With r2SCAN, we obtain for a Zn atom (neighbours O at 1.93, 1.94 and 1.97 Å; H at 1.70 and 1.83 Å; nearest metal Zn at 2.65 Å; 1.7 Å from the defect) at an O vacancy holding two H (charge +1; as two H on metals; the missing O was bonded to 1 In and 3 Zn; nearest metals Zn at 1.8 Å, Zn at 1.9 Å, Zn at 2.1 Å, In at 2.6 Å and Ga at 3.2 Å) in amorphous In-Ga-Zn oxide (In:Ga:Zn = 1:1:4) (remark: a learned potential made the glass; the isotropic part lacks core polarization; this form is never the stable one in HSE06) an isotropic HFCC of ⁶⁷Zn of -50.3 MHz, a smallest-magnitude principal value of the ⁶⁷Zn hyperfine tensor of -36.7 MHz, a ⁶⁷Zn hyperfine principal value (intermediate in magnitude) of -48.2 MHz and a largest-magnitude ⁶⁷Zn A-tensor principal component of -65.9 MHz.

Calculations on the ligand transfer F* + AlCl(CH3)2 → CH3* + AlFCl(CH3), which hands CH3 to a top Zr atom (originally bonded to 6 F) on ZrF₄(100) in the β phase (1.54 nm² surface cell) with ωB97M-V//r²SCAN+rVV10 (remark: not checked against measurements) yield a binding energy of the reactant on the surface before reaction (negative if bound) of -1.78 eV, an E_rxn, isolated reactants to isolated products of 0.41 eV, a reaction energy with products still adsorbed, relative to the separated reactants of -1.48 eV and a desorption energy of the gaseous reaction product of 1.89 eV.

With optB88-vdW on rev-vdW-DF2 geometries, we obtain for an ordered monolayer of the alkyne C14H26 (R-C≡CH → RCC* + ½ H2, R = dodecyl) on bare W(110) substrate (1-molecule cell, 3.54 molecules/nm²) (remark: not checked against measurements; noisy by about 0.05 eV) a work function of the bare surface of 5.06 eV.

Calculations on the gas-phase reaction Hf(CH3O)3Cp + B(OH)(OSiH3)2 → Hf(OB(OSiH3)2)(CH3O)2Cp + CH3OH (second reactant: a molecular model of boron's hydroxyl; surface modeled: silica) with ωB97M-V//ωB97X-D3(BJ) yield an Eckart tunneling coefficient of the highest-lying transition state at 100 °C of 1, an Eckart tunneling coefficient of the highest-lying transition state at 200 °C of 1, an Eckart tunneling coefficient of the highest-lying transition state at 300 °C of 1 and an Eckart tunneling coefficient of the highest-lying transition state at 400 °C of 1.

Calculations on one Hf atom on a perfect, vacancy-free 1H-MoTe₂ ML sheet (freestanding) with RPBE on r²SCAN+rVV10 geometries (remark: not checked against measurements; the top is a crossing of two electronic states; a trap on the path costs more to leave; assumes that the spin changes freely) yield a through-sheet diffusion barrier from where the atom lands of 0.32 eV.

Calculations on HfCl4 adsorbed on α-cristobalite SiO2(101) with 2.4 OSiMe3 and 2.4 OH per nm² (coverage 0.61 per nm², intact) with RPA@PBEsol//r²SCAN+rVV10 (remark: not checked against measurements; distant slab atoms move, so it may depend on the cell's size; one of several forms of this termination) yield an adsorption energy, defined as E(adsorbate/surface) − E(surface) − E(free adsorbate) of -0.68 eV.

With ωB97M-V//ωB97X-D3(BJ), we obtain for the gas-phase dissociative electron attachment e⁻ + GaI → Ga + I⁻ (remark: not checked against measurements) a 0 K thermochemical limit for the reaction of 0.42 eV.

Calculations on a Ga atom (bonded to 4 O; 2.93 Å from the defect) at an O vacancy (charge +2; the missing O was bonded to 1 In and 2 Ga; nearest metals Ga at 2.1 Å, Ga at 2.3 Å, Ga at 2.5 Å, In at 2.9 Å and Ga at 2.9 Å) in amorphous In-Ga-Zn oxide (In:Ga:Zn = 1:4:1) with r2SCAN (remark: such values missed their lab check; a learned potential made the glass) yield a ⁷¹Ga quadrupole coupling constant (C_Q) of 17.7 MHz and an electric field gradient asymmetry parameter of 0.51.

Calculations on aluminum-on-copper-site plus copper monovacancy pair in CuAl (C2/m) (cell_angle_beta 125) with r²SCAN + transition-state theory with r²SCAN vibrations (remark: this method missed its lab check on diffusion in compounds; a lower path may exist; the path runs obliquely to this direction) yield a log10 of the defect diffusion coefficient along the c axis in cm²/s at 300 °C of -16.1.

Calculations on Rh(100) with one Rh atom 1.8 Å below the surface replaced by Al with RPBE on rescaled rev-vdW-DF2 geometries (remark: the same calculation in rev-vdW-DF2 missed its lab check on pure metals) yield a reaction energy ΔE for host + Al(s) → Al-substituted host + Rh(s) of -1.96 eV and a ΔE_seg (this site minus the equivalent site at 3.7 Å depth) of -0.28 eV.

Calculations on the gas-phase ion-pair formation e⁻ + pyridine → C5H4N⁺ (SMILES [c]1ccncc1) + H⁻ + e⁻ with ωB97M-V//ωB97X-D3(BJ) (remark: not checked against measurements) yield a 0 K thermochemical limit for the reaction of 12.44 eV.

With PBE0-D3(BJ)//ωB97X-D3(BJ), we obtain for the gas-phase dissociative ionization e⁻ + InMe2(iBu) → InMe2 + iBu⁺ (rearranged) + 2 e⁻ (remark: not checked against measurements) a 0 K thermochemical limit for the reaction of 8.89 eV.

Calculations on a bilayer of WSSe (Se-W-S from the bottom) on WSe2 midway between AbA BaB and AbA CbC stacking (stacking written from the bottom layer up, anion sites capitalized, lattice mismatch fully accommodated by strain) with HSE06-D3(BJ) on r²SCAN+rVV10 geometries (remark: not checked against measurements) yield an electrostatic potential jump from the vacuum below to the vacuum above of -730.4 mV.

Calculations on ZrCl4 adsorbed on Ge(100)-(2×1), with one H on each dimer atom (coverage 0.78 per nm², intact) with RPBE-D3//r²SCAN+rVV10 (remark: not checked against measurements) yield an adsorption energy, defined as E(adsorbate/surface) − E(surface) − E(free adsorbate) of -0.56 eV.

Calculations on bond cleavage in isolated ZrCl(NH₂)₃⁻ giving ZrCl(NH₂)₂⁻ + NH₂ with ωB97M-V//ωB97X-D3(BJ) (remark: not checked against measurements; the ion is at best metastable; a dipole-bound anion wouldn't show in this basis) yield a fragmentation energy at 0 K of 3.70 eV.

Calculations on cleavage of the SiHFBr–H bond in gas-phase SiH₂FBr with CCSD(T)//ωB97X-D3(BJ) (remark: not checked against measurements) yield an energy required to break the bond at T = 0 K of 3.97 eV.

Calculations on the gas-phase reaction VF4 + H2O → VF3(OH) + HF with r²SCAN-D4//PBE0-D3(BJ) (remark: not checked against measurements; the saddle lies below the separated products; the barrier from the reactants' complex may be much higher) yield an enthalpy of activation, ΔH‡, at T = 298 K for a single step, with separated reactants as the zero of enthalpy of 7.7 kJ mol⁻¹.

With PBEsol, we obtain for Ir self-diffusion along the coherent interface of Ir(111) with Ru(0001) (1:1 interface supercell, azimuthal rotation 0°, misfit strain of 0.5% and 0.5% taken up by Ru) (remark: the same calculation in r2SCAN missed its lab check; an idealized interface; metastable, as the host can rebuild around the defect) an activation energy for Ir self-interstitial migration along [1̄01] of 0.53 eV and an activation energy for Ir self-interstitial migration along [12̄1] of 0.53 eV.

With PBEsol, we obtain for P21/c monoclinic HfO₂ with 12.5% Al and 6.25% Ti cation-site substitution and 3.12% compensating O-site vacancies (fully relaxed, single Hf₂₆Al₄Ti₂O₆₂ SQS) a mean strain-clamped static permittivity, electronic plus ionic of 18.3, a smallest principal component of the clamped static dielectric tensor of 15.9, a median principal value of the static relative permittivity tensor, constant strain of 18.7 and a largest eigenvalue of the static dielectric tensor at fixed strain of 20.3.

With r²SCAN-D4/SMD//B3LYP-D4, we obtain for the cleavage of the Si–Si bond in the Si cluster model Si(SiH₃)₂(OH)-SiH₃ by aqueous OH⁻ (1 further explicit water, etchant at 1 mol/L, associative path) (remark: this method missed its lab check; with so few waters the separated reactants lie too high, so the etchant seems too reactive) a Gibbs free energy barrier at 25 °C (largest rise from the reactants or any preceding minimum) of 62.4 kJ mol⁻¹ and a log10(k_Eyring/s⁻¹) per bond at 25 °C with 1 mol/L etchant of 1.9.

With B3LYP-D4/C-PCM, we obtain for the second transition state in the aqueous cleavage of the Si-O bond of Si(OH)3-OH by H2O2 (keeping its O-O bond) (3 further explicit waters, etchant at 1 mol/L, associative path; at this point: H transfer) a Si-O bond distance (bond to the leaving group) of 1.676 Å and an imaginary frequency magnitude of 352 cm^-1.

With r²SCAN + Boltzmann transport with a constant mean free path, we obtain for Pd₈In₂Se (P4/mmm) (r2SCAN-relaxed structure) (remark: not checked against measurements) an orbital MR (B ⊥ I, Bλ = 100 T nm, three-axis average) of 1.9 %, an orbital MR (B ⊥ I, Bλ = 1000 T nm, three-axis average) of 45 %, a longitudinal orbital MR ratio [ρ(B) − ρ(0)]/ρ(0) at Bℓ = 100 T nm, three-axis mean of 0.69 % and a longitudinal orbital MR ratio [ρ(B) − ρ(0)]/ρ(0) at Bℓ = 1000 T nm, three-axis mean of 16 %.

With r²SCAN+rVV10//rev-vdW-DF2, we obtain for the reaction Ru(CH3)* + O* → Ru(CH2)* + OH* on Ru(0001) (remark: the same calculation in rev-vdW-DF2 missed its lab check) a ΔE‡ from the separately adsorbed reactants of 1.50 eV.

With PBEsol at r²SCAN's lattice, we obtain for the P_Si-C_Si complex in β-Si₃N₄ (charge 0, C1 symmetry, local vibrational mode: the 2nd highest of 4, mostly of atoms other than the defect's P and C, in a phonon gap) (remark: its lab check passed, but had no case like this) a harmonic frequency ω of 824 cm^-1.

Calculations on the V_Si-P_Ge complex in zinc-blende SiGe (ordered alloy phase, net charge 0, electron spin 1/2, defect symmetry ≈ Cs) with DD-PBE0 on HSE06 geometries yield a net unpaired spin on all germanium atoms combined of 0.66 electrons, a net unpaired spin on all phosphorus atoms combined of 0.01 electrons and a net unpaired spin on all silicon atoms combined of 0.33 electrons.

With PBEsol ΔSCF on r²SCAN+rVV10 geometries, we obtain for a surface In atom (bonded to 4 O, and to F of the adsorbate; 4.1 Å below the adsorbate-free surface's top heavy atom) beside reacted HF (split into F (on In and Zn) and H (on O)) on bare amorphous InGaZnO₄ substrate (at a coverage of 0.86/nm²) (remark: its lab check passed, but had no case like this; one small patch, and a learned potential made the glass; other products may be lower) an In 3d5/2 CLS relative to the substrate component of 0.33 eV.

Calculations on the reaction O-H* + HfCl4 → O-HfCl3* + HCl at a full inhibitor layer of acetylacetone (enol) (bound by Hacac + OH* → C5H7O2* + H2O; 3.0 per nm²) on monoclinic ZrO₂(1̄11), hydroxylated (4.5 bridging OH per nm²) (supercell area 1.33 nm², p_gas = 10 Pa) with transition-state theory on ωB97M-V//r²SCAN+rVV10 (remark: not checked against measurements; from a constrained structure, not a true saddle; with estimated vibrations) yield a log₁₀ of the net reaction rate per surface site (s⁻¹) at 150 °C, side reactions ignored of 1.4, a log₁₀ of the net reaction rate per surface site (s⁻¹) at 250 °C, side reactions ignored of 1.0 and a log₁₀ of the net reaction rate per surface site (s⁻¹) at 350 °C, side reactions ignored of 0.9.

With scalar-relativistic PBE0, we obtain for an isolated pair of neutral O and W atoms (lowest electronic state found, relative to the separate atoms) (remark: not checked against measurements; lacks spin-orbit coupling, which matters here) a V(r = 1.4 Å) of -3.490 eV and a V(r = 1.5 Å) of -5.740 eV.

Calculations on ZnO (P63mc) at a doping level of 2.6×10²¹ cm⁻³ (6.25% substitution of Zn by Ti) (periodic charge-neutral doping, pristine r2SCAN lattice constants, SOC not included) with HSE06 on r²SCAN geometries (remark: this method missed its lab check) yield a theoretical electron-induced band gap change in the pristine host (jellium model, equal carrier density) of -0.273 eV, an increase in the absorption threshold energy on adding the same number of electrons to the undoped host in jellium of 1.819 eV, an optical mass of the pristine host at the same free-electron density with compensating jellium of 0.531 m₀ and an unscreened free-carrier plasma energy of the undoped crystal with as many electrons and a uniform neutralising background of 2.62 eV.

With transition-state theory on ωB97M-V//PBE0-D3(BJ), we obtain for the gas-phase reaction Al(OEt)3 + H2S → Al(OEt)2(SH) + EtOH (remark: not checked against measurements; the saddle lies below the separated products; the reactants first form a complex; the barrier from the reactants' complex may be much higher) a log10 of the pseudo-first-order rate coefficient (s⁻¹) at 200 °C under 100 Pa of the co-reactant of 4.1, a log10 of the pseudo-first-order rate coefficient (s⁻¹) at 300 °C under 100 Pa of the co-reactant of 3.7 and a log10 of the pseudo-first-order rate coefficient (s⁻¹) at 400 °C under 100 Pa of the co-reactant of 3.5.

Calculations on the reaction Si-H* + SiCl4 → Si-Cl* + SiHCl3 on Si(110) surface with each topmost Si atom capped by one hydrogen atom (supercell area 1.25 nm², p_gas = 10 Pa) with transition-state theory on r²SCAN+rVV10 (remark: this method missed its lab check on sticking probabilities) yield an Arrhenius activation energy of the reaction from the adsorbed state at 250 °C of 1.94 eV, a log10(A / s⁻¹) for the reaction from the adsorbed state at 250 °C of 11.9, a decadic logarithm of the rate coefficient in s⁻¹ for reaction out of the adsorbed state at 250 °C of -6.8, a log10 of the reverse rate constant in s⁻¹ at 250 °C of -7.5 and a log10 of the reactive sticking coefficient at 250 °C of -20.6.

With ωB97M-V//ωB97X-D3(BJ), we obtain for the gas-phase dissociation Hf(NH2)2(NMe2)2 → Hf(NH2)(NMe2)2 + NH2 (remark: not checked against measurements) an energy required to break the bond at T = 0 K of 4.65 eV.